zinc-blende AlAs [F-43m], O on As's site, charge +1; r²SCAN; Al Bader charge averaged over 3 atoms located 1.9 Å from the center of the defect 2.08 e; As Bader charge averaged over 3 atoms located 3.5 Å from the center of the defect -1.99 e; Bader atomic charge at a single Al site (distance to defect centre: 3.6 Å) 1.90 e; As Bader charge averaged over 6 atoms located 3.9 Å from the center of the defect -1.96 e; Al Bader charge averaged over 2 atoms located 4.3 Å from the center of the defect 1.99 e; As Bader charge averaged over 3 atoms located 4.6 Å from the center of the defect -1.99 e
an extra Al atom in amorphous Ru50Ti50, relaxed from the largest voids, mean over sites; r²SCAN (remark: a learned potential made the glass); Bader charge of Al at the transition state of the easiest hop 1.32 e; volume enclosed by the zero-flux surfaces around Al at the lowest-barrier hop's saddle point 9.0 Å^3; m_Al at the transition state (TS) of the lowest-barrier hop 0.0 Bohr magnetons; distance between Al and the closest neighboring atom at the saddle point of the lowest-barrier jump 2.48 angstrom
interstitially incorporated Al in amorphous Zn₂SiO₄, charge +1, mean over cells; r²SCAN (remark: a learned potential made the glass); Bader charge of Al at the transition state of migration 2.58 e; saddle-point net spin moment for migration 0 Bohr magnetons; first-neighbor distance of Al at the saddle point for migration 1.73 angstrom; strain energy of the glass at the transition state of migration 9.91 eV
bare (110) face of RuAl, surface Al atom (bonded to 6 Ru and 2 Al, and to O of the adsorbate; 0.1 Å above the adsorbate-free surface's top heavy atom) beside intact adsorbed HCOOH, coverage 1.00 per nm²; r2SCAN on r2SCAN+rVV10 geometries (remark: at best metastable, as a reacted form is lower); Bader charge on Al in the ground state 1.93 e; QTAIM charge of Al in the presence of the core hole, including the hole's charge 0.73 e
pristine α-Al₂O₃(0001), surface Al atom (bonded to H and 3 O; 0.5 Å above the adsorbate-free surface's top heavy atom) beside reacted SiH3(NiPr2) (split into C6H16NSi (on Al and O) and H (on Al)), coverage 0.73 per nm²; r2SCAN on r2SCAN+rVV10 geometries (remark: other products may be lower); Bader charge on Al in the ground state 2.42 e; QTAIM charge of Al in the presence of the core hole, including the hole's charge 2.77 e
bare NiAl(110), surface Al atom (bonded to 6 Ni and 3 Al, and to O of the adsorbate; level with the adsorbate-free surface's top heavy atom; one of 2 alike) beside reacted acetic acid (split into C2H3O (on Al and Ni) and OH (on Al and Ni)), coverage 1.08 per nm²; r2SCAN on r2SCAN+rVV10 geometries (remark: other products may be lower); Bader charge on Al in the ground state 1.88 e; QTAIM charge of Al in the presence of the core hole, including the hole's charge 0.59 e; spread of the Al 2p3/2 initial-state shifts across like atoms (highest minus lowest) 0.11 eV
single added Al atom in borophosphosilicate glass of composition B:P:Si = 3:2:14, charge +1, mean over cells' lowest sites; r²SCAN (remark: the glass is a bond-switching model); Bader charge of Al 2.60 e; total spin magnetic moment 0 Bohr magnetons
amorphous Al2O3 between Pt(111) electrodes, Al atom (bonded to 3 O at 1.75 to 1.80 Å and 2 Pt at 2.55 to 2.73 Å; 2.2 Å into the amorphous Al2O3 from the electrode's outer plane) in a stack; r²SCAN (remark: one small model of the interface); Bader charge on Al in the ground state 2.52 e; occupancy gain of the atom carrying the core hole (states within about ±1 eV of EF) 0.03
MoN [#62], Al at an interstitial site; r²SCAN; Bader charge on Al 2.39 e; local magnetic moment on Al 0.0 Bohr magnetons; V_rel 14.9 Å^3; shortest Al-N interatomic distance 1.79 angstrom
uncovered (111) face of aluminum, surface Al atom (bonded to 9 Al, and to In of the adsorbate; 0.1 Å above the adsorbate-free surface's top heavy atom; one of 2 alike) beside reacted InMe3 (split into C2H6In (on Al) and CH3 (on Al)), coverage 0.91 per nm²; r2SCAN on r2SCAN+rVV10 geometries (remark: other products may be lower); Bader charge on Al in the ground state 0.07 e; QTAIM charge of Al in the presence of the core hole, including the hole's charge -1.29 e; spread of the Al 2p3/2 initial-state shifts across like atoms (highest minus lowest) 0.09 eV
interstitially incorporated Al in amorphous TiO₂, charge +3, mean over cells' lowest sites; r²SCAN (remark: a learned potential made the glass); Bader charge of Al 2.59 e; total spin magnetic moment 0 Bohr magnetons
ZnGaInO₄ [#10], complex of Li at the Zn position and Al at the Zn position, Ga and Zn ordered in rows, charge 0, atom: Al with 5 O at 1.80 to 2.08 Å, part of the defect; r²SCAN; ground-state Bader charge of Al 2.50 e
bare, unpassivated NiSi(010) (space group No. 62, Pnma setting, b shortest), Al atom (bonded to 2 C and Cl, and to 2 Ni of the surface) of intact adsorbed AlMe2Cl, coverage 0.89 per nm²; r2SCAN on r2SCAN+rVV10 geometries (remark: the thin slab distorts; the surface is metastable, as it has a lower form; at best metastable, as a reacted form is lower); Bader charge on Al in the ground state 2.17 e; QTAIM charge of Al in the presence of the core hole, including the hole's charge 1.58 e; adsorbate Bader electron gain in the core-hole state (overstates charge transfer) 1.21
bare (101̄0) face of AlN, surface Al atom (bonded to 3 N, and to Cl of the adsorbate; level with the adsorbate-free surface's top heavy atom; Al-N 1.78 to 1.90 Å, Al-adsorbate Cl 2.36 Å; one of 2 alike) beside intact adsorbed HfCl4, coverage 1.08 per nm²; r2SCAN on r2SCAN+rVV10 geometries; Bader charge on Al in the ground state 2.38 e; QTAIM charge of Al in the presence of the core hole, including the hole's charge 2.61 e
BN [#216], aluminum on a boron site at a coherent twin boundary (CTB) on (111), a rotation twin, charge 0; r²SCAN; Q_Bader(Al), site nearest the fault plane 2.51 e; shortest interatomic distance from Al at the site adjacent to the fault plane (closest site) 1.752 angstrom; Q_Bader(Al), far from the fault 2.51 e; nearest-neighbor distance of Al far from the fault 1.748 angstrom; relaxation volume at a bulk-like site far from the fault plane 8.3 Å^3
Al adatom on free-standing O-doped 1H-MoS₂ monolayer (one upper-face S replaced by O), where it lands from above; r2SCAN+rVV10; Bader charge of Al 1.08 e; nearest-neighbor Al–O distance 1.85 angstrom